Simulation summary

zinc-blende Si0.5Ge0.5
functional: r2SCAN
E − E(I-4m2): 5.93 meV atom⁻¹